Sr3Ni2O5 (Immm, #71), at T = 300 K | r2SCAN+U | cubic forces at classical thermal displacements percent of harmonic 17 | four phonon percent of heat carrying phonons scattering 8 | tunnelling percent of conductivity 5